DFT results

| formula | space group | case | method | remark | theoretical energy band gap [eV] | experiment |
|---|---|---|---|---|---|---|
| Ta3NbPd8 | Immm | - | r2SCAN | - | 0.00 | - |
| InGaSb2 | Pmc21 | (110) surface, 3.9 Å film | LDA | - | 1.17 | bulk Ga0.5In0.5Sb (alloy, F-43m): band gap = 0.43 eV |
| Hf-Cu-In compound HfCu2In | Fm-3m, cubic | (1 1 0) face, 6.7 Å thin film | HSE06 | - | 0.00 | - |
| Ag-Cu compound Ag3Cu2 | P4/mmm, tetragonal | (1 0 1) face, 11.1 Å thin film | mBEEF | - | 0.00 | - |
| CoPdNi2 | I-4m2 | (100) surface, 3.6 Å film | HISS | - | 0.00 | - |
| BiBrClO8Sb4Y | I4mm, tetragonal | - | HSE06 | - | 1.48 | - |
| Ag-In-Bi compound AgInBi | F-43m, cubic | - | HSE03 | - | 0.00 | - |
| W-Ni compound W6Ni7 | R-3m, rhombohedral | (10-11) face, 4.0 Å thin film | HSE06 | - | 0.00 | - |
| Ba2BiSbO6 | C2/m | (010) surface, 9.0 Å film | r2SCAN+D4 | - | 1.21 | - |
| Ag-Au-In compound AgAuIn4 | I422, tetragonal | - | HSE03 | - | 0.00 | - |
| Mg-Rh-Cu compound Mg3RhCu2 | P-3m1, trigonal | (10-10) face, 15.2 Å thin film | HSE06 | - | 0.00 | - |
| ruthenium sulfide (RuS) | P4/nmm, tetragonal | two-dimensional crystal, 1L | HSE06+D3(BJ) | - | 0.00 | - |
| As2Ge2Sr | R-3m, rhombohedral | two-dimensional crystal, 2-layer | LDA (VWN) | doubtful: the gap is so narrow that the bands may be crossed or inverted | 0.08 | - |
| cesium magnesium lead phosphide (Cs2MgPbP2) | P-4m2, tetragonal | - | r2SCAN-L | - | 0.00 | - |
| Cu2SnS3 | Fdd2 | (010) surface, 11.4 Å film | HSE06 | - | 0.97 | - |
| GaHgITe | P3m1, trigonal | - | r2SCAN+rVV10 | - | 1.22 | - |
| Mg-La-Zn compound Mg2LaZn2 | I4/mmm, tetragonal | (1 0 0) face, 8.6 Å thin film | HSE12 | - | 0.00 | - |
| Pt-Sn compound Pt5Sn | C2/m, monoclinic | (1 0 0) face, 4.2 Å thin film | HSE06 | - | 0.00 | - |
| neptunium phosphide (NpP) | Pm-3m, cubic | - | HSE06 | - | 0.00 | - |
| Pt3S3Se7V2 | Cm, monoclinic | - | r2SCAN+D3(BJ) | - | 0.15 | - |
| Ba-Ga compound BaGa3 | P6_3/mmc, hexagonal | (10-11) face, 7.3 Å thin film | HSE06 | - | 0.00 | - |
| manganese aluminum silicide (MnAlSi) | P4/nmm, tetragonal | (0 0 1) face, 22.8 Å thin film | LDA | - | 0.00 | - |
| Co-Ag-Cu compound CoAgCu2 | R3m, rhombohedral | (11-20) face, 6.5 Å thin film | HSE06 | - | 0.00 | - |
| Ta-Mo compound Ta3Mo | P4/nmm, tetragonal | - | BEEF-vdW | - | 0.00 | - |
| rhodium germanide (Rh2Ge) | - | thin (100)-oriented layer, ~11 Å thick | r2SCAN | - | 0.00 | - |
| rock-salt SeSn | - | - | vdW-DF3-opt2 | - | 0.00 | SeSn (orthorhombic, Pnma): band gap = 0.9 eV |
| Pb2CGe | R3m | (11-20) surface, 4.0 Å film | PBEsol | - | 0.47 | - |
| Hg2SeTe | Pmn2_1, orthorhombic | (1 0 0) face, 9.0 Å thin film | mBEEF | - | 0.97 | - |
| scandium manganese aluminum silicide (Sc3MnAl3Si2) | P-62m, hexagonal | (10-10) face, 17.1 Å thin film | PBEsol | not the ground state | 0.00 | - |
| Sc-Rh-Ga compound ScRh4Ga3 | R-3m, rhombohedral | (10-10) face, 5.0 Å thin film | HSE06 | - | 0.00 | - |
| Ba-Mg-Ag-In compound BaMgAg2In | I-4m2, tetragonal | (1 0 0) face, 9.0 Å thin film | HSE06 | - | 0.00 | - |
| magnesium vanadium aluminum carbide (MgV4AlC2) | P-6m2, hexagonal | (11-20) face, 7.3 Å thin film | HSE06 | - | 0.00 | - |